Calculations on p-type carriers in BaIrIn4 (No. 51) with HSE06 + spin-orbit coupling yield a Seebeck coefficient at 300 K (doping 1e+18 per cm³) of 5 μV/K, a Seebeck coefficient at 300 K (doping 1e+19 per cm³) of 5 μV/K, a Seebeck coefficient at 300 K (doping 1e+20 per cm³) of 5 μV/K and a Seebeck coefficient at 300 K (doping 1e+21 per cm³) of 7 μV/K.
With r2SCAN + spin-orbit coupling, we obtain for electrons in the conduction band of CaTiTeO6 (No. 163) a Seebeck coefficient at 900 K (doping 1e+18 per cm³) of -700 μV/K, a Seebeck coefficient at 900 K (doping 1e+19 per cm³) of -501 μV/K, a Seebeck coefficient at 900 K (doping 1e+20 per cm³) of -304 μV/K and a Seebeck coefficient at 900 K (doping 1e+21 per cm³) of -112 μV/K.